Calculated properties

* RbGa3(SeO3)2F6 (P63mc, #186): r2SCAN computed smallest valence-to-conduction band separation at the same k-point 5.85 eV